Computed values

1. C15b Laves phase Cu4MgSn, [110] axis strained uniaxially by +1.5%: DFT (PBE) average volume per atom 15 Å3/atom
2. ISbSe (Pnma), uniaxial strain ∥ [100]: +1%, transverse dimensions constant: PBE+D3(BJ) mean nearest-neighbour (NN) spacing 2.818 Å, minimum distance from I to its nearest neighbors 3.151 Å, d_max from I to its first coordination shell 3.151 Å
3. CoSe4V (Cmmm), at 5 GPa: BLYP electronic DOS in a window of about ±0.2 eV centered on the Fermi energy 0.988 states/eV per atom
4. CoSi4Ti2Zr (Pmm2): DFT (PBEsol) E_f -0.5 eV per atom
5. LiSbS2 (Pmmm): PBE+D3(BJ)+SOC electronic DOS in a window of about ±0.2 eV centered on the Fermi energy 0.376 states/eV per atom, ⟨vF⟩ 5.081 10⁵ m/s
6. Pb4Se7Sn3 (R-3m), biaxial ε∥ = -1%, (0001) plane: vdW-DF E_strained − E_unstrained 1.407 meV atom⁻¹, mean in-plane normal stress in the tension-positive convention -0.735 GPa
7. HfN3TiV (P3m1), biaxial ε∥ = -1.6%, (10-10) plane: DFT (PBEsol) average volume per atom 10 Å3/atom
8. S6Sn2W (P-3m1): r2SCAN meta-GGA (remark: doubtful: it includes the strain energy of another functional's geometry) E_f -0.5 eV per atom
9. Cd2Te3Zn (P3m1): DFT-LDA average volume per atom 31 Å3/atom
10. HfNbO8TaZr (Cmm2), uniaxial strain ∥ [100]: +3%, transverse dimensions constant: r2SCAN meta-GGA E_strained − E_unstrained 13.69 meV atom⁻¹, tension-positive uniaxial stress 11.79 GPa
11. Pb2GaNbO6 (Amm2): DFT (PBE) conduction-band effective mass 2.23 m₀
12. CdZnSi2O6 (R3): DFT (PBEsol) average volume per atom 10 Å3/atom